- Rb3Cu5Se5 (P4/nmm): r2SCAN+rVV10 shear modulus G 17 GPa, elastic modulus (E) 44 GPa
- Na3IrB (P4/nmm): DFT-r2SCAN shear modulus G 18 GPa, elastic modulus (E) 43 GPa
- CsAg2TaTe3Se (Ama2): DFT-PBEsol shear modulus G 7 GPa, elastic modulus (E) 17 GPa
- GeSi2 (R-3m): DFT-r2SCAN shear modulus G 65 GPa, elastic modulus (E) 157 GPa
- Zr5Ni4P4 (I4/m): DFT-r2SCAN shear modulus G 99 GPa, elastic modulus (E) 249 GPa
- TaCuSi (I4/mmm): DFT-r2SCAN shear modulus G 107 GPa, elastic modulus (E) 274 GPa
- monoclinic Cu2GeS3 (Cc): DFT-r2SCAN shear modulus G 37 GPa, elastic modulus (E) 96 GPa
- SrThP2 (R-3m): r2SCAN+rVV10 shear modulus G 47 GPa, elastic modulus (E) 116 GPa